Calculated properties

According to r²SCAN, α-Ga$_{2}$O$_{3}$ (R-3c) doped with Nb on 6.25% of the Ga sites (2.6×10²¹ cm⁻³) (neutral dopants in a periodic supercell, undoped r2SCAN lattice parameters, without SOC) (remark: not checked against measurements; dopant states pin the Fermi level, so the carrier count is an estimate) has a Nb character of the CBM of 0.8 % and a minority-minus-majority spin splitting of the conduction band minimum (CBM) of 0.038 eV. According to LAK on r2SCAN geometries, orthorhombic MgZnO$_{2}$ (Pmc2₁) doped with Nb at 3.12% of the Mg sites, i.e. 6.6×10²⁰ Nb per cm³ (ordered alloy supercell, periodic charge-neutral doping, pristine r2SCAN lattice constants, SOC not included) (remark: not checked against measurements) has a Nb character of the CBM of 1.3 % and a minority-minus-majority spin splitting of the conduction band minimum (CBM) of 0.025 eV.